1. pair of neutral Ge and Os atoms in vacuum, lowest-energy state found, classical scattering from the repulsive branch, as a function of c.m. collision energy: scalar-relativistic LDA (remark: not checked against measurements) transport cross section at 100 eV 4.52 Å², transport cross section at 300 eV 2.94 Å², transport cross section at 1000 eV 1.68 Å², transport cross section at 3000 eV 0.950 Å²
2. pair of neutral Fe and Lu atoms in vacuum, lowest-energy state found, classical scattering from the repulsive branch, as a function of c.m. collision energy: scalar-relativistic ωB97M-V (remark: not checked against measurements) transport cross section at 100 eV 3.79 Å², transport cross section at 300 eV 2.51 Å², transport cross section at 1000 eV 1.49 Å², transport cross section at 3000 eV 0.828 Å²
3. pair of neutral He and Se atoms in vacuum, lowest-energy state found, classical scattering from the repulsive branch, as a function of c.m. collision energy: scalar-relativistic Hartree-Fock (remark: not checked against measurements) transport cross section at 100 eV 1.38 Å², transport cross section at 300 eV 0.682 Å², transport cross section at 1000 eV 0.253 Å², transport cross section at 3000 eV 0.0912 Å²
4. pair of neutral Cu and Pb atoms in vacuum, lowest-energy state found, classical scattering from the repulsive branch, as a function of c.m. collision energy: scalar-relativistic r2SCAN (remark: not checked against measurements) transport cross section at 100 eV 4.71 Å², transport cross section at 300 eV 3.07 Å², transport cross section at 1000 eV 1.73 Å², transport cross section at 3000 eV 0.959 Å²
5. an isolated pair of neutral He and Au atoms, lowest electronic state found, classical scattering by the repulsive part of the potential, by centre-of-mass energy: scalar-relativistic r2SCAN (remark: not checked against measurements) transport cross section at 100 eV 1.73 Å², transport cross section at 300 eV 0.928 Å², transport cross section at 1000 eV 0.408 Å², transport cross section at 3000 eV 0.163 Å²
6. pair of neutral Hg and Pb atoms in vacuum, lowest-energy state found, classical scattering from the repulsive branch, as a function of c.m. collision energy: scalar-relativistic MP2 (remark: not checked against measurements) transport cross section at 100 eV 6.30 Å², transport cross section at 300 eV 4.22 Å²
7. pair of neutral P and Cl atoms in vacuum, lowest-energy state found, classical scattering from the repulsive branch, as a function of c.m. collision energy: scalar-relativistic LDA (remark: not checked against measurements) transport cross section at 100 eV 3.19 Å², transport cross section at 300 eV 1.75 Å², transport cross section at 1000 eV 0.767 Å², transport cross section at 3000 eV 0.324 Å²
8. pair of neutral Te and Ta atoms in vacuum, lowest-energy state found, classical scattering from the repulsive branch, as a function of c.m. collision energy: scalar-relativistic CCSD(T) (remark: not checked against measurements) transport cross section at 100 eV 5.75 Å²
9. pair of neutral As and Hg atoms in vacuum, lowest-energy state found, classical scattering from the repulsive branch, as a function of c.m. collision energy: scalar-relativistic ωB97M-V (remark: not checked against measurements) transport cross section at 100 eV 4.90 Å², transport cross section at 300 eV 3.21 Å², transport cross section at 1000 eV 1.83 Å², transport cross section at 3000 eV 1.01 Å²
10. an isolated pair of neutral B and Se atoms, lowest electronic state found, classical scattering by the repulsive part of the potential, by centre-of-mass energy: scalar-relativistic Hartree-Fock (remark: not checked against measurements) transport cross section at 100 eV 2.28 Å², transport cross section at 300 eV 1.20 Å², transport cross section at 1000 eV 0.535 Å², transport cross section at 3000 eV 0.214 Å²
11. pair of neutral Ba and Pb atoms in vacuum, lowest-energy state found, classical scattering from the repulsive branch, as a function of c.m. collision energy: scalar-relativistic Hartree-Fock (remark: not checked against measurements) transport cross section at 100 eV 6.66 Å², transport cross section at 300 eV 4.19 Å², transport cross section at 1000 eV 2.41 Å², transport cross section at 3000 eV 1.34 Å²
12. pair of neutral Pd and Lu atoms in vacuum, lowest-energy state found, classical scattering from the repulsive branch, as a function of c.m. collision energy: scalar-relativistic ωB97M-V (remark: not checked against measurements) transport cross section at 100 eV 4.81 Å², transport cross section at 300 eV 3.21 Å², transport cross section at 1000 eV 1.91 Å², transport cross section at 3000 eV 1.08 Å²
13. an isolated pair of neutral Sr and Pd atoms, lowest electronic state found, classical scattering by the repulsive part of the potential, by centre-of-mass energy: scalar-relativistic CCSD(T) (remark: not checked against measurements) transport cross section at 100 eV 4.63 Å², transport cross section at 300 eV 3.04 Å²
14. pair of neutral Mn and Au atoms in vacuum, lowest-energy state found, classical scattering from the repulsive branch, as a function of c.m. collision energy: scalar-relativistic r2SCAN (remark: not checked against measurements) transport cross section at 100 eV 4.40 Å², transport cross section at 300 eV 2.78 Å², transport cross section at 1000 eV 1.59 Å², transport cross section at 3000 eV 0.881 Å²
15. pair of neutral Y and Hg atoms in vacuum, lowest-energy state found, classical scattering from the repulsive branch, as a function of c.m. collision energy: scalar-relativistic Hartree-Fock (remark: not checked against measurements) transport cross section at 100 eV 5.48 Å², transport cross section at 300 eV 3.49 Å², transport cross section at 1000 eV 2.01 Å², transport cross section at 3000 eV 1.11 Å²
16. pair of neutral Mo and Sb atoms in vacuum, lowest-energy state found, classical scattering from the repulsive branch, as a function of c.m. collision energy: scalar-relativistic CCSD(T) (remark: not checked against measurements; less sure, as one determinant describes the pair poorly) transport cross section at 100 eV 5.48 Å², transport cross section at 300 eV 3.43 Å², transport cross section at 1000 eV 1.89 Å², transport cross section at 3000 eV 1.03 Å²
17. pair of neutral Ru and W atoms in vacuum, lowest-energy state found, classical scattering from the repulsive branch, as a function of c.m. collision energy: scalar-relativistic r2SCAN (remark: not checked against measurements) transport cross section at 100 eV 4.67 Å², transport cross section at 300 eV 3.21 Å², transport cross section at 1000 eV 1.93 Å², transport cross section at 3000 eV 1.09 Å²
18. pair of neutral Kr and Ba atoms in vacuum, lowest-energy state found, classical scattering from the repulsive branch, as a function of c.m. collision energy: scalar-relativistic LDA (remark: not checked against measurements) transport cross section at 100 eV 5.94 Å², transport cross section at 300 eV 3.52 Å², transport cross section at 1000 eV 1.86 Å², transport cross section at 3000 eV 0.978 Å²
19. pair of neutral C and Cs atoms in vacuum, lowest-energy state found, classical scattering from the repulsive branch, as a function of c.m. collision energy: scalar-relativistic LDA (remark: not checked against measurements) transport cross section at 100 eV 3.10 Å², transport cross section at 300 eV 1.73 Å², transport cross section at 1000 eV 0.807 Å², transport cross section at 3000 eV 0.349 Å²
20. an isolated pair of neutral Si and Cl atoms, lowest electronic state found, classical scattering by the repulsive part of the potential, by centre-of-mass energy: scalar-relativistic MP2 (remark: not checked against measurements) transport cross section at 100 eV 3.16 Å², transport cross section at 300 eV 1.67 Å², transport cross section at 1000 eV 0.744 Å², transport cross section at 3000 eV 0.310 Å²
21. pair of neutral In and Tl atoms in vacuum, lowest-energy state found, classical scattering from the repulsive branch, as a function of c.m. collision energy: scalar-relativistic LDA (remark: not checked against measurements) transport cross section at 100 eV 5.82 Å², transport cross section at 300 eV 3.86 Å², transport cross section at 1000 eV 2.22 Å², transport cross section at 3000 eV 1.25 Å²
22. pair of neutral In and Hf atoms in vacuum, lowest-energy state found, classical scattering from the repulsive branch, as a function of c.m. collision energy: scalar-relativistic ωB97M-V (remark: not checked against measurements) transport cross section at 100 eV 5.46 Å², transport cross section at 300 eV 3.48 Å², transport cross section at 1000 eV 2.01 Å², transport cross section at 3000 eV 1.13 Å²
23. pair of neutral Be and Al atoms in vacuum, lowest-energy state found, classical scattering from the repulsive branch, as a function of c.m. collision energy: scalar-relativistic LDA (remark: not checked against measurements) transport cross section at 100 eV 1.53 Å², transport cross section at 300 eV 0.727 Å², transport cross section at 1000 eV 0.265 Å², transport cross section at 3000 eV 0.0830 Å²
24. pair of neutral Se and Nb atoms in vacuum, lowest-energy state found, classical scattering from the repulsive branch, as a function of c.m. collision energy: scalar-relativistic r2SCAN (remark: not checked against measurements) transport cross section at 100 eV 4.63 Å², transport cross section at 300 eV 2.87 Å², transport cross section at 1000 eV 1.51 Å², transport cross section at 3000 eV 0.809 Å²
25. an isolated pair of neutral Ba and Ir atoms, lowest electronic state found, classical scattering by the repulsive part of the potential, by centre-of-mass energy: scalar-relativistic CCSD(T) (remark: not checked against measurements) transport cross section at 100 eV 5.58 Å², transport cross section at 300 eV 3.81 Å²
26. an isolated pair of neutral Kr and Hf atoms, lowest electronic state found, classical scattering by the repulsive part of the potential, by centre-of-mass energy: scalar-relativistic LDA (remark: not checked against measurements) transport cross section at 100 eV 5.04 Å², transport cross section at 300 eV 3.16 Å², transport cross section at 1000 eV 1.76 Å², transport cross section at 3000 eV 0.980 Å²
27. pair of neutral Cu and Rb atoms in vacuum, lowest-energy state found, classical scattering from the repulsive branch, as a function of c.m. collision energy: scalar-relativistic MP2 (remark: not checked against measurements) transport cross section at 100 eV 3.81 Å², transport cross section at 300 eV 2.39 Å², transport cross section at 1000 eV 1.36 Å², transport cross section at 3000 eV 0.707 Å²
28. pair of neutral K and Pt atoms in vacuum, lowest-energy state found, classical scattering from the repulsive branch, as a function of c.m. collision energy: scalar-relativistic r2SCAN (remark: not checked against measurements) transport cross section at 100 eV 4.22 Å², transport cross section at 300 eV 2.69 Å², transport cross section at 1000 eV 1.50 Å², transport cross section at 3000 eV 0.782 Å²
29. an isolated pair of neutral V and Re atoms, lowest electronic state found, classical scattering by the repulsive part of the potential, by centre-of-mass energy: scalar-relativistic PBE0 (remark: not checked against measurements) transport cross section at 100 eV 3.82 Å², transport cross section at 300 eV 2.57 Å², transport cross section at 1000 eV 1.51 Å², transport cross section at 3000 eV 0.820 Å²
30. pair of neutral Ga and Sb atoms in vacuum, lowest-energy state found, classical scattering from the repulsive branch, as a function of c.m. collision energy: scalar-relativistic PBE0 (remark: not checked against measurements) transport cross section at 100 eV 4.47 Å², transport cross section at 300 eV 2.89 Å², transport cross section at 1000 eV 1.62 Å², transport cross section at 3000 eV 0.848 Å²
31. pair of neutral Kr and La atoms in vacuum, lowest-energy state found, classical scattering from the repulsive branch, as a function of c.m. collision energy: scalar-relativistic ωB97M-V (remark: not checked against measurements) transport cross section at 100 eV 5.86 Å², transport cross section at 300 eV 3.52 Å², transport cross section at 1000 eV 1.86 Å², transport cross section at 3000 eV 0.981 Å²
32. pair of neutral Pd and Te atoms in vacuum, lowest-energy state found, classical scattering from the repulsive branch, as a function of c.m. collision energy: scalar-relativistic r2SCAN (remark: not checked against measurements) transport cross section at 100 eV 5.32 Å², transport cross section at 300 eV 3.52 Å², transport cross section at 1000 eV 1.98 Å², transport cross section at 3000 eV 1.08 Å²